{"compound": "chalcopyrite InGaP2", "system": "electrons as charge carriers", "method": "HSE06+SOC", "Seebeck coefficient S at room temperature and doping concentration 1e+18 cm⁻³ [uV/K]": -215, "Seebeck coefficient S at room temperature and doping concentration 1e+19 cm⁻³ [uV/K]": -73, "Seebeck coefficient S at room temperature and doping concentration 1e+20 cm⁻³ [uV/K]": -91}